Simulation summary

Compound, Case, Theory, E_ZPE [eV]
gaseous AlH2(OEt), name: ethoxodihydridoaluminium, ωB97X-D3(BJ), 2.298
gaseous GeFBr2⁺, "singlet, cation of: dibromofluorogermyl radical", ωB97X-D3(BJ), 0.125